Simulation summary

Ni6SiSb (P4/mmm, no. 123) was studied in WC, where its calculated VBM–CBM gap equals 0.0 eV.
KHg2-type Al2Sr was studied in PBEsol, where its electron-phonon coupling constant λ equals 0.177 and its electronic mean free path ℓ at 300 K equals 15.82 nm.
Within PBEsol, Cs2K2OCl2 (I4/mmm) is found to have an enthalpy of formation of -1.6 eV/atom.
Within r2SCAN-L, PdSiTe (F-43m) is found to have a D(E) averaged from about 0.2 eV below to about 0.2 eV above E_F of 0.198 states/eV per atom and an average electron speed at the Fermi level of 4.615 10⁵ m/s.
CuIr2Y2 (Immm, no. 71) was studied in HSE06, where its enthalpy of formation equals -0.7 eV/atom.
TiGe3 (I4/mmm, no. 139) was studied in PET-OMAD-S (machine-learned potential), where its average volume per atom equals 16 Å³ per atom.
Within SCAN, NbTaN2 (Pmma, no. 51) is found to have a D(E) averaged from about 0.2 eV below to about 0.2 eV above E_F of 0.176 states/eV per atom.
RhTa (P4/mmm, no. 123) was studied in LDA (remark: without LO-TO splitting), where its top zone-centre optical mode equals 206 cm^-1.
Within r2SCAN, SrCd2PtPb (I4mm) is found to have a theoretical density of 9.194 g/cc, a mean nearest-neighbor separation of 2.876 Å, a lattice parameter a of 4.491 Å, a c-axis length of 12.80 Å and an average distance from the Cd site to its 8 nearest neighbors of 3.042 Å.
Mg4SSe2Te (P-4m2, no. 115) (-1.6% uniaxial strain parallel to [110]) was studied in r2SCAN (remark: without LO-TO splitting), where its top zone-centre optical mode equals 347 cm^-1.
Within r2SCAN, VW3 (Fm-3m, no. 225) is found to have an average volume per atom of 15 Å³ per atom.
Within DSH, Zn3Cd2MgO6 (P3m1, no. 156) is found to have a calculated direct band gap of 2.284 eV.